At the DFT (PBEsol) level, delta-CMo shows a volume of 10.2 Å3/atom.

At the DFT (PBEsol) level, IMgPZn in P3m1 (P = 2 GPa) shows an a-axis lattice constant of 4.219 Å, a unit-cell edge length c of 6.791 Å, a D_calc of 3.927 g/cm3, a mean nearest-neighbour distance of 2.417 Å, a minimum distance from Zn to its nearest neighbors of 2.212 Å and a distance from Zn to its farthest first-shell neighbor of 2.212 Å.

According to DFT (PBE), zinc blende GeSi in F-43m has a volume of 22.0 Å3/atom.

According to PBE+D3(BJ), Hg4S3Se in P3m1 (remark: doubtful: it includes the strain energy of another functional's geometry) has a formation energy from the elements of -0.17 eV atom⁻¹.

At the DFT (PBE) level, GeN4Si2 in I-42d shows a formation energy from the elements of -0.62 eV atom⁻¹.

According to PBEsol+U, FeNaO2 in C2/m (remark: doubtful) has an average electron effective mass of 1.68 m_e.

According to LAK, CaNi5 in P6/mmm has a near-Fermi-level density of states (DOS, window half-width ≈ 0.2 eV) of 0.890 states/eV per atom, a spin polarization ratio near the Fermi energy of -72.03 % and a largest atomic spin magnetic moment of 0.664 μB.

At the PBE+U level, B2CaGdPt2 in Pmc21 shows a largest atomic spin magnetic moment of 6.950 μB.

At the DFT (PBEsol) level, a free-standing 2D crystal of Al2SSe (biaxial in-plane strain ε = +3%) shows a lowest Γ-point phonon frequency excluding acoustic modes (imaginary reported as negative) of 71.36 cm-1.

At the GLLB-SC level, CGe in P3m1 (-4.5% (0001) biaxial strain, out-of-plane dimension fixed) shows a theoretical energy band gap of 2.67 eV.

At the DFT (PBEsol) level, GePbV6 in P-6m2 shows a D_calc of 8.427 g/cm3, a mean nearest-neighbour distance of 2.591 Å, an a-axis lattice constant of 5.498 Å, a unit-cell edge length c of 4.408 Å and an average of the 12 shortest interatomic distances from the Pb site of 2.790 Å.

According to revTPSS, Nb2MoVSe8 in Pm (remark: doubtful) has a near-Fermi-level density of states (DOS, window half-width ≈ 0.4 eV) of 0.697 states/eV per atom.

At the DFT (PBE) level, L12 Fe3Ni (ε_[001] = -1%, uniaxial) shows a near-Fermi-level density of states (DOS, window half-width ≈ 0.2 eV) of 1.292 states/eV per atom, a mean Fermi velocity ⟨vF⟩ of 2.776 10⁵ m/s, a spin polarization ratio near the Fermi energy of -1.98 % and a largest atomic spin magnetic moment of 2.079 μB.

According to DFT (PBEsol), Hf3O8Zr in P-4m2 (+1.5% (100) biaxial strain, out-of-plane dimension fixed) has a mean nearest-neighbour distance of 2.062 Å, a minimum distance from Zr to its nearest neighbors of 2.065 Å and a distance from Zr to its farthest first-shell neighbor of 2.080 Å.

At the vdW-DF-cx level, CoIrW in Imma (remark: doubtful: the smearing may have much effect on the result) shows a net magnetic moment μ of 0.25 Bohr magnetons per atom.

According to DFT-LDA, RuSi4W in C2/m has a near-Fermi-level density of states (DOS, window half-width ≈ 0.2 eV) of 0.336 states/eV per atom.